Calculated properties

Task: estimate the r²SCAN+rVV10 result for EuGa2I6 (R3, No. 146).
Answer: atomic volume 41 A^3/atom